DFT results

[diffusion Monte Carlo on cohesion (with LDA's fixed nodes, against r²SCAN)] CsSbO2 [C2/c]: cohesive energy correction ΔE_coh from diffusion quantum Monte Carlo = 0.02 eV per atom
[diffusion Monte Carlo on cohesion (with LDA's fixed nodes, against r²SCAN+rVV10)] Br3F5 [Cm]: cohesive energy correction ΔE_coh from diffusion quantum Monte Carlo = -0.24 eV per atom
[diffusion Monte Carlo on cohesion (with LDA's fixed nodes, against r²SCAN)] Be3LiBO5 [P2_1]: cohesive energy correction ΔE_coh from diffusion quantum Monte Carlo = -0.13 eV per atom
[diffusion Monte Carlo on cohesion (with LDA's fixed nodes, against r²SCAN)] aluminium phosphate [I-4]: cohesive energy correction ΔE_coh from diffusion quantum Monte Carlo = 0.00 eV per atom
[diffusion Monte Carlo on cohesion (with LDA's fixed nodes, against r²SCAN+rVV10)] ordered Sb2Te1.5Se1.5 [Cm]: cohesive energy correction ΔE_coh from diffusion quantum Monte Carlo = -0.08 eV per atom
[diffusion Monte Carlo on cohesion (with LDA's fixed nodes, against r²SCAN+rVV10)] 1T-ZrS2 [P-3m1]: cohesive energy correction ΔE_coh from diffusion quantum Monte Carlo = -0.16 eV per atom
[diffusion Monte Carlo on cohesion (with LDA's fixed nodes, against r²SCAN)] CsBI4 [Pnma]: cohesive energy correction ΔE_coh from diffusion quantum Monte Carlo = 0.09 eV per atom
[diffusion Monte Carlo on cohesion (with LDA's fixed nodes, against r²SCAN+rVV10)] wurtzite-derived Mg2SbN3: cohesive energy correction ΔE_coh from diffusion quantum Monte Carlo = -0.09 eV per atom
[diffusion Monte Carlo on cohesion (with LDA's fixed nodes, against r²SCAN)] BeSiP2 [I-42d]: cohesive energy correction ΔE_coh from diffusion quantum Monte Carlo = -0.12 eV per atom
[diffusion Monte Carlo on cohesion (with LDA's fixed nodes, against r²SCAN+rVV10)] TeSeO4 [Cc]: cohesive energy correction ΔE_coh from diffusion quantum Monte Carlo = -0.30 eV per atom
[diffusion Monte Carlo on cohesion (with LDA's fixed nodes, against r²SCAN)] calcium selenide [P6_3/mmc]: cohesive energy correction ΔE_coh from diffusion quantum Monte Carlo = -0.04 eV per atom
[diffusion Monte Carlo on cohesion (with LDA's fixed nodes, against r²SCAN)] BeB2 [F-43m]: cohesive energy correction ΔE_coh from diffusion quantum Monte Carlo = -0.31 eV per atom
[diffusion Monte Carlo on cohesion (with LDA's fixed nodes, against r²SCAN+rVV10)] BP3O6N2 [C2]: cohesive energy correction ΔE_coh from diffusion quantum Monte Carlo = -0.13 eV per atom
[diffusion Monte Carlo on cohesion (with LDA's fixed nodes, against r²SCAN+rVV10)] phosphorus pentabromide [P4/nmm]: cohesive energy correction ΔE_coh from diffusion quantum Monte Carlo = -0.15 eV per atom
[diffusion Monte Carlo on cohesion (with LDA's fixed nodes, against r²SCAN)] lithium carbide [Immm]: cohesive energy correction ΔE_coh from diffusion quantum Monte Carlo = 0.06 eV per atom
[diffusion Monte Carlo on cohesion (with LDA's fixed nodes, against r²SCAN)] tristrontium aluminate [I4/mmm]: cohesive energy correction ΔE_coh from diffusion quantum Monte Carlo = -0.02 eV per atom
[diffusion Monte Carlo on cohesion (with LDA's fixed nodes, against r²SCAN)] CsScO2 [I-42d]: cohesive energy correction ΔE_coh from diffusion quantum Monte Carlo = -0.08 eV per atom
[diffusion Monte Carlo on cohesion (with LDA's fixed nodes, against r²SCAN)] Al2Sr3As4 [C2/c]: cohesive energy correction ΔE_coh from diffusion quantum Monte Carlo = -0.08 eV per atom
[diffusion Monte Carlo on cohesion (with LDA's fixed nodes, against r²SCAN)] K4CdAsP [R3m]: cohesive energy correction ΔE_coh from diffusion quantum Monte Carlo = -0.21 eV per atom
[diffusion Monte Carlo on cohesion (with LDA's fixed nodes, against r²SCAN+rVV10)] B6S [R-3m]: cohesive energy correction ΔE_coh from diffusion quantum Monte Carlo = -0.26 eV per atom
[diffusion Monte Carlo on cohesion (with LDA's fixed nodes, against r²SCAN)] barium iodide [P4_2/mnm]: cohesive energy correction ΔE_coh from diffusion quantum Monte Carlo = 0.08 eV per atom
[diffusion Monte Carlo on cohesion (with LDA's fixed nodes, against r²SCAN+rVV10)] BeScPS [P3m1]: cohesive energy correction ΔE_coh from diffusion quantum Monte Carlo = -0.38 eV per atom
[diffusion Monte Carlo on cohesion (with LDA's fixed nodes, against r²SCAN)] Y2(CN2)3 [R-3c]: cohesive energy correction ΔE_coh from diffusion quantum Monte Carlo = 0.01 eV per atom
[diffusion Monte Carlo on cohesion (with LDA's fixed nodes, against r²SCAN)] MgBaNa2I6 [Pc]: cohesive energy correction ΔE_coh from diffusion quantum Monte Carlo = 0.10 eV per atom
[diffusion Monte Carlo on cohesion (with LDA's fixed nodes, against r²SCAN+rVV10)] SiO2 [P3121]: cohesive energy correction ΔE_coh from diffusion quantum Monte Carlo = -0.01 eV per atom
[diffusion Monte Carlo on cohesion (with LDA's fixed nodes, against r²SCAN)] CaSc2O4 [Fd-3m]: cohesive energy correction ΔE_coh from diffusion quantum Monte Carlo = -0.11 eV per atom
[diffusion Monte Carlo on cohesion (with LDA's fixed nodes, against r²SCAN)] ordered Rb0.5Li0.5C [P4/nmm]: cohesive energy correction ΔE_coh from diffusion quantum Monte Carlo = 0.05 eV per atom
[diffusion Monte Carlo on cohesion (with LDA's fixed nodes, against r²SCAN)] Mg2SrSb2 [P-3m1]: cohesive energy correction ΔE_coh from diffusion quantum Monte Carlo = -0.11 eV per atom
[diffusion Monte Carlo on cohesion (with LDA's fixed nodes, against r²SCAN)] magnesium metaborate [P2_1/c]: cohesive energy correction ΔE_coh from diffusion quantum Monte Carlo = -0.06 eV per atom
[diffusion Monte Carlo on cohesion (with LDA's fixed nodes, against r²SCAN)] K2CaZr(C2O4)4·8H2O [I-4]: cohesive energy correction ΔE_coh from diffusion quantum Monte Carlo = -0.04 eV per atom
[diffusion Monte Carlo on cohesion (with LDA's fixed nodes, against r²SCAN)] Al2SbAs [I-42d]: cohesive energy correction ΔE_coh from diffusion quantum Monte Carlo = 0.01 eV per atom
[diffusion Monte Carlo on cohesion (with LDA's fixed nodes, against r²SCAN)] kappa-aluminum oxide: cohesive energy correction ΔE_coh from diffusion quantum Monte Carlo = 0.04 eV per atom